Y3NiZn2Al3 intermetallic in P-62m, neutral He_i center, 27-atom simulation cell | HISS | DOS within ~0.4 eV of EF 0.401 states/eV per atom